First-principles data

Task: estimate the DD-PBE0 on HSE06 geometries result for the Nᵢ–Ti_Hf center in monoclinic HfO₂ (charge 0, spin 1/2, about C1 symmetry, nucleus: Ti with 7 O at 1.94 to 2.54 Å and 1 N at 2.04 Å, part of the defect, 2.04 Å from the atom with the most spin) (remark: not checked against measurements; this charge is never the stable one).
Answer: ⁴⁷Ti quadrupolar coupling constant 39.7 MHz

Task: estimate the B3LYP-D4/C-PCM with 12 explicit outer waters result for [Te(C₂HO₄)(OH)₃(H₂O)₂]⁰(aq) (octahedral, singlet, ligand bound by 1 carboxyl O, protonated at carboxyl O; ligand, in any protonation state: oxalate).
Answer: average Te–O bond distance for coordinated carboxy groups 2.599 angstrom, mean bond length ⟨Te–OH⟩ 1.970 angstrom, d_avg(Te–OH₂) 2.668 angstrom, no. of H-bonds donated to outer H₂O 5 and no. of H-bonds accepted from outer H₂O 4

Task: estimate the HSE result for C on N's site next to Ga on Al's site in wurtzite AlN [P63mc] (charge +1, spin 1, about C1 symmetry, nucleus: C with 3 Al at 1.98 to 2.15 Å and 1 Ga at 2.00 Å, part of the defect and with the most spin).
Answer: ¹³C hyperfine tensor eigenvalue with the smallest absolute value -38.4 MHz, intermediate-magnitude principal value of the ¹³C hyperfine tensor 47.3 MHz, principal ¹³C hyperfine coupling constant of largest magnitude 49.3 MHz and core polarisation term of the ¹³C isotropic HFCC -65.5 MHz

Q: What does transition-state theory on rev-vdW-DF2//r2SCAN+rVV10 give for the etch step (*N)SiF3 + COF2(g) → *N(COF) + SiF4(g) (COF2 breaking the last Si-N back bond; once the site has reacted with 2 HF) on β-Si₃N₄(0001) (F: 6.0 nm⁻², NH: 6.0 nm⁻²) (1.50 nm² surface cell) (remark: r2SCAN+rVV10 missed its lab check on barriers)?
A: The log10 of the reaction rate per free site in s⁻¹ from the gas phase at 1 Torr and 25 °C is -34.8, the log10 of the reaction rate per free site in s⁻¹ from the gas phase at 1 Torr and 250 °C is -19.8, the log10 of the reaction rate per free site in s⁻¹ from the gas phase at 1 Torr and 600 °C is -11.6, the log10 of the forward rate constant (s⁻¹) at 25 °C, starting from the adsorbed reactant is -28.7, the log10 of the forward rate constant (s⁻¹) at 250 °C, starting from the adsorbed reactant is -11.9 and the log10 of the forward rate constant (s⁻¹) at 600 °C, starting from the adsorbed reactant is -2.9.

Q: What does rev-vdW-DF2//r2SCAN+rVV10 give for the reaction AlMe3 → AlMe2* + Me* (dissociative adsorption) on bare InP(110) surface (1.47 nm² surface cell) (remark: r2SCAN+rVV10 missed its lab check on barriers)?
A: The activation barrier relative to the adsorbed state is 0.41 eV, the relative energy of the transition state (zero = separated reactants) is -0.78 eV and the reverse barrier is 0.32 eV.

Q: What does HSE06 on r2SCAN geometries give for an O atom (bonded to 3 In and 1 Ga; 3.72 Å from the defect) at an O vacancy (charge +2; the missing O was bonded to 3 In; nearest metals In at 2.3 Å, In at 2.6 Å, Ga at 2.9 Å, In at 3.3 Å and Ga at 3.4 Å) in amorphous In-Ga oxide (In:Ga = 2:1) (remark: such values missed their lab check; a learned potential made the glass; the sign means little, as η is near 1)?
A: The nuclear quadrupole coupling constant C_Q of ¹⁷O is 3.28 MHz.

Task: estimate the r2SCAN on HSE06 geometries result for interstitial W in zinc-blende GaAs [F-43m] (charge +1, spin 1/2, about C3v symmetry, nucleus: Ga with 4 As at 2.44 to 2.48 Å, 4.68 Å from the atom with the most spin, mean of 6 alike).
Answer: spin density integrated over the atom's Voronoi cell 0.000 electrons

Q: What does HSE give for the N_O–N_O center in GaInO₄Zn [P2/m] (Ga and Zn ordered in rows, charge -1, spin 1/2, on the O site with 2 Ga and 2 Zn at a mean 2.03 Å and the O site with 2 Ga and 2 Zn at a mean 2.03 Å, about C1 symmetry, nucleus: O with 2 Ga at 1.87 to 2.19 Å and 2 Zn at 1.97 Å, 2.77 Å from the atom with the most spin) (remark: the sign means little, as η is near 1)?
A: The eQV_zz/h at the ¹⁷O nucleus is -2.79 MHz and the η_EFG is 0.97.

Task: estimate the TASK result for an O atom in an interstitial position near the boundary between monoclinic HfO₂(001) and amorphous SiO₂ (0.3 Å into the monoclinic HfO2 from interface 2, bonded to 2 O at charge +2, bonded to 2 Hf + 1 Si at charge -2) (remark: one site in one model; the defect moves or rebonds away from this site; its depth differs with its charge; the same calculation in HSE06 missed its lab check).
Answer: height of the +1/0 charge-state transition level above the valence band maximum of monoclinic HfO₂ 1.62 eV

Task: estimate the HSE06 on r2SCAN geometries result for an O atom (neighbours Ga at 1.98 Å (which has 6 O), Ga at 1.99 Å (4 O), In at 2.12 Å (4 O), In at 2.20 Å (5 O); 2.56 Å from the defect) at an O vacancy holding one H (charge 0; as H on metal; the missing O was bonded to 1 In and 2 Ga; nearest metals Ga at 1.7 Å, Ga at 2.1 Å, In at 3.0 Å, Ga at 3.2 Å and Ga at 3.3 Å) in amorphous indium gallium zinc oxide with an atomic ratio of In:Ga:Zn = 1:4:1 (remark: not checked against measurements; a learned potential made the glass; it may ionize in a larger cell; this form is never the stable one in HSE06).
Answer: ¹⁷O isotropic hyperfine coupling constant -107 MHz, principal ¹⁷O HFCC (smallest in magnitude) -93.0 MHz, intermediate-magnitude principal value of the ¹⁷O hyperfine tensor -94.0 MHz and principal ¹⁷O hyperfine coupling constant of largest magnitude -135 MHz

Q: What does harmonic transition-state theory on rev-vdW-DF2 give for Hf(NH₃)Br₂(ads) → HfBr₂(ads) + NH₃(ads) on mixed-terminated (Hf/N) HfN(100) (remark: this method missed its lab check on barriers)?
A: The log10 k_fwd (s⁻¹) at 200 °C is 5.3, the log10 k_fwd (s⁻¹) at 300 °C is 6.6, the log10 k_fwd (s⁻¹) at 400 °C is 7.5 and the log10 k_b (s⁻¹ per site, unit coverages) at 300 °C is 5.8.

Q: What does LAK on r2SCAN geometries give for the 96 O atoms in amorphous indium gallium zinc oxide with an atomic ratio of In:Ga:Zn = 5:1:3 (sample 5, generated by quenching, no defect introduced) (remark: such values missed their lab check; a learned potential made the glass)?
A: The average absolute nuclear quadrupole coupling constant C_Q of ¹⁷O across all sites is 2.79 MHz, the average absolute ¹⁷O NQCC (C_Q) across the 29 sites bonded to 3 metal cations is 4.08 MHz and the average absolute ¹⁷O NQCC (C_Q) across the 66 sites bonded to 4 metal cations is 2.23 MHz.

Q: What does HSE give for the Zn_Ga–Al_Ga center in GaN (charge 0, spin 1/2, about C1 symmetry, nucleus: Ga with 4 N at 1.93 to 1.96 Å, 1.95 Å from the atom with the most spin, the highest in isotropic coupling's size of 3 such)?
A: The ⁶⁹Ga quadrupole coupling constant is 13.3 MHz, the η_EFG is 0.39, the spin density integrated over the atom's Voronoi cell is -0.006 electrons, the s-orbital spin population in the atom's PAW sphere is -0.005 electrons, the p-projected spin magnetization within the atom's PAW sphere is -0.008 electrons and the d contribution to the site's PAW-sphere spin magnetisation is 0.008 electrons.

Task: estimate the HSE06 on r2SCAN+rVV10 geometries result for sphalerite-structure AlN:(B,Gd) with 8.33 at.% B and 8.33 at.% Gd relative to all cations (zero stress, one Al₄₀B₄Gd₄N₄₈ special quasirandom structure (SQS)) (remark: not checked against measurements; 4f levels left out).
Answer: highest occupied level relative to that of the wurtzite phase, aligned at the anions -0.17 eV and CBM offset from the wurtzite phase with alignment at the anions -0.82 eV

Q: What does PBE0-D3(BJ)/SMD//B3LYP-D4 give for the aqueous oxidation of the Si-Ge bond of Si(GeH3)3-GeH3 (a cluster model of SiGe) by H2O2 with HCl (3 further explicit waters, etchant at 1 mol/L, its parts already together, one-step oxidation) (remark: this method missed its lab check; ωB97M-V's barriers for Ge and SiGe are far above those from measured etch rates)?
A: The Gibbs energy of activation at 25 °C taken as the largest increase from the reactants or any preceding minimum is 135.0 kJ/mol and the log10(k_Eyring/s⁻¹) per bond at 25 °C with 1 mol/L pre-associated etchant is -10.9.

Task: estimate the optB88-vdW//rev-vdW-DF2 result for MoO₂I₂(ads) → MoO₂I(ads) + I(ads) on Mo(110) at a CH₃ precoverage of 7.1 nm⁻² (surface cell area 1.12 nm²) (remark: the same calculation in rev-vdW-DF2 missed its lab check on clean surfaces' barriers; the barrier may be too high, as the path starts above the reactants' lowest state; the saddle has no imaginary mode on a rigid slab; DFT didn't follow the whole path).
Answer: intrinsic activation energy of the surface step, from the adsorbed reactant 0.80 eV, E_TS relative to the gas-phase reactant -2.43 eV and transition-state destabilization relative to the clean surface, both energies referenced to the gas (positive = less stable) 3.42 eV

Task: estimate the optB88-vdW//rev-vdW-DF2 result for CH₃CH(CH₃)OH(ads) → CH₃CH(CH₂)OH(ads) + H(ads) on Ir(111) at a PF₃ precoverage of 2.9 nm⁻² (surface cell area 1.03 nm²) (remark: the same calculation in rev-vdW-DF2 missed its lab check on clean surfaces' barriers).
Answer: intrinsic activation energy of the surface step, from the adsorbed reactant 0.82 eV and transition-state destabilization relative to the clean surface, both energies referenced to the gas (positive = less stable) -0.12 eV

Q: What does HSE give for the Va_O–In_Ga center in β-Ga₂O₃ (ground-state structure at each charge state q) (remark: not checked against measurements)?
A: The algebraically smallest eigenvalue of P_ij, the elastic dipole tensor, in the 0 charge state (positive if the crystal expands) is -1.4 eV, the intermediate eigenvalue of the elastic dipole tensor in charge state 0 (positive for lattice expansion) is 5.8 eV and the P_1 in the 0 charge state (elastic dipole principal values ordered P_1 ≥ P_2 ≥ P_3, positive for dilatation of the crystal) is 6.5 eV.

Task: estimate the rev-vdW-DF2 result for the reaction Ni(Me-amd)2* → Ni(Me-amd)* + Me-amd* on Al/Ni-terminated NiAl(110) precovered with 12.2 Al per nm² (1.64 nm² cell, Me-amd: N,N'-dimethylacetamidinate) (remark: this method missed its lab check on clean surfaces' barriers; the surface itself rearranges; an adsorbed state may be short-lived; the barrier may be far too high, as the top wasn't joined to the reactant; no saddle, as the path falls straight to the products; further bonds break past the saddle).
Answer: E_a along the proposed path (from the adsorbed reactant) 0.69 eV

Q: What does r2SCAN+rVV10 with HSE06 band edges give for Si on Zn's site in MgZnSe2 [P-4m2] (an ordered alloy, in the growth that favours it most, with chemical potentials relative to the elements of 0 eV for Si and -0.81 eV for Zn) (remark: not checked against measurements)?
A: The formation energy at the VBM for charge state +2 is -1.66 eV, the formation energy at the VBM for charge state +1 is 0.22 eV, the formation energy at the VBM for charge state 0 is 2.07 eV, the formation energy at the VBM for charge state -1 is 5.22 eV and the formation energy with the Fermi level at midgap is 1.28 eV.

Task: estimate the r2SCAN with half a core hole result for an O atom (neighbours Zn at 1.98 Å (which has 4 O), In at 2.06 Å (5 O), In at 2.10 Å (5 O); 2.53 Å from the defect) at an O vacancy (charge 0; the missing O was bonded to 2 In and 2 Zn; nearest metals In at 2.0 Å, Zn at 2.0 Å, Zn at 2.1 Å, In at 2.4 Å and Zn at 3.4 Å) in amorphous In-Zn oxide (In:Zn = 1:2) (1 eV broadening, energy scale calibrated to ZnO's measured peak) (remark: such values missed their lab check; a learned potential made the glass; it may ionize in a larger cell).
Answer: oxygen K-edge photoabsorption onset (defined by σ reaching 0.25 Mb) 530.71 eV, normalized first moment of the O K-edge XAS spectrum over 528–548 eV 538.09 eV, X-ray absorption peak energy E_p (O K edge, 1st of 3 peaks) 533.0 eV, energy of the 2nd of 3 maxima in the oxygen K-edge X-ray absorption spectrum 537.0 eV and E_peak (O K-edge absorption, peak 3 of 3) 542.1 eV

Q: What does rev-vdW-DF2 give for an ordered monolayer of the thiol C8H18S (R-SH → RS* + ½ H2, R = octyl) on bare θ-TaN(0001), Ta termination (remark: this kind of calculation missed its lab check)?
A: The packing density with the lowest energy per molecule among 3.84, 4.48 and 5.38 is 4.48 molecules/nm².

Task: estimate the r2SCAN + Landauer transport result for Mo substituting for Ru at the Σ3 (111)[1-10] symmetric tilt grain boundary in CsCl-type RuAl (3.24 solute atoms per nm²) (remark: this method missed its lab check on pure metals' clean boundaries; may not be converged).
Answer: additional specific resistance due to the solute 0.77 fΩ m², RA 2.28 fΩ m², average reflection probability R 75.9 % and ballistic Landauer conductance per unit area 0.3337 ×10¹⁵ S/m²

Q: What does r²SCAN give for a-In-Si-Zn-O (In:Si:Zn = 3:1:2) containing an H_i defect (mean over sites, Fermi level at the conduction band minimum, against ½H₂) (remark: a learned potential made the glass; not checked against measurements; some of its traps are shallow in r2SCAN, and may ionise in a larger cell)?
A: The formation energy in charge state -1 is 0.66 eV.

Task: estimate the r²SCAN result for C on B's site next to a vacancy of B in h-BN [P63/mmc] (at the measured lattice, charge -1, Cs symmetry, local vibrational mode: the only one, mainly a stretch of N-C).
Answer: ν_harm 1662 1/cm, harmonic frequency with ¹³C substituted for ¹²C at the defect C atom 1632 1/cm and mode wavenumber in the harmonic approximation (one N 1.27 Å from the defect's C labelled as ¹⁵N rather than ¹⁴N) 1642 1/cm

Q: What does ωB97M-V//ωB97X-D3(BJ) give for the gas-phase dissociative electron attachment e⁻ + Mo(CO)5(NMe3) → Mo(CO)5⁻ + NMe3 (remark: not checked against measurements)?
A: The thermochemical onset at 0 K is -0.48 eV.

Q: What does HISS give for S_N at an interfacial N dangling bond with three Ga back-bonds in Si₃N₄ on the polar faces of GaN (1.0 Å inside GaN from interface 2, Si₃N₄/GaN on the (0001̄) N face) (remark: one site in one model; shallow levels aren't counted; the carrier is trapped on other atoms nearby)?
A: The stable charge state at the VBM of GaN is 1 e and the stable charge q at the GaN conduction-band edge Fermi level position is 0.00 e.

Q: What does DD-PBE0 on HSE06 geometries give for Nb on Zr's site next to a vacancy of O in monoclinic ZrO2 [P21/c] (charge -2, spin 1/2, on the O site with 4 Zr at a mean 2.21 Å, about C1 symmetry, nucleus: Nb with 6 O at 2.07 to 2.36 Å, part of the defect and with the most spin)?
A: The spin density integrated over the atom's Voronoi cell is 0.848 electrons.

Task: estimate the transition-state theory on r2SCAN+rVV10 result for one N2 molecule in a-La₂Si₂O₇ (at one supercell's bottleneck, with a closest N–O contact of 2.44 Å and its centre 1.68 Å from the nearest atom of the empty host) (remark: not checked against measurements; a learned potential made the glass; bonds of the glass change; what the saddle joins is unconfirmed; the barrier is only a lower bound for its path; one of the path's saddles is unconfirmed, so the barrier may be too low; uncertain by an order of magnitude or more; a real film may be far more permeable).
Answer: base-10 logarithm of the gas permeability of that cell in mol/(m·s·Pa) at 25 °C in the dilute limit -53.1, base-10 logarithm of the gas permeability of that cell in mol/(m·s·Pa) at 200 °C in the dilute limit -39.1, base-10 logarithm of the gas permeability of that cell in mol/(m·s·Pa) at 400 °C in the dilute limit -31.9 and base-10 logarithm of the gas permeability of that cell in mol/(m·s·Pa) at 900 °C in the dilute limit -24.6

Q: What does r2SCAN molecular dynamics give for one impact of a neutral 15 eV Ar atom on pristine MgO(100) (0° (normal) incidence, 1.09 Å from O and 1.11 Å from Mg, both at zero depth, 0 K, depth below the topmost host atom, negative for positions above it) (remark: the total energy wasn't well conserved; one trajectory, not a mean)?
A: The ΔE_pot(t = 74.7 fs) is 11.40 eV, the ΔE_pot(t = 104.7 fs) is 7.20 eV, the ΔE_pot(t = 122.7 fs) is 4.21 eV, the ΔE_pot(t = 136.8 fs) is 5.38 eV, the ΔE_pot(t = 151.4 fs) is 6.08 eV and the ΔE_pot(t = 166 fs) is 5.09 eV.

Q: What does r2SCAN+rVV10 give for O-deficient orthorhombic Pca2_1 Hf₀.₅Zr₀.₅O₂ with uncompensated vacancies on 3.12% of the O sites ((001) film, in-plane biaxial strain -2%, a single quasi-random Hf₁₆Zr₁₆O₆₂ configuration)?
A: The mean Bader net atomic charge on hafnium is 2.71 e, the mean Bader net atomic charge on zirconium is 2.55 e and the mean Bader net atomic charge on oxygen is -1.36 e.

Q: What does DD-PBE0 on HSE06 geometries give for Al on Si's site next to S on O's site in alpha-quartz SiO2 [P3221] (charge +2, spin 1/2, about C1 symmetry, nucleus: O with 2 Si at 1.59 to 1.64 Å, 3.9 Å from the atom with the most spin)?
A: The isotropic part of the ¹⁷O hyperfine tensor is -2.81 MHz, the A_dip(¹⁷O) (A∥ = A_iso + 2A_dip) is -0.59 MHz, the eQV_zz/h at the ¹⁷O nucleus is -5.79 MHz and the spin density integrated over the atom's Voronoi cell is 0.003 electrons.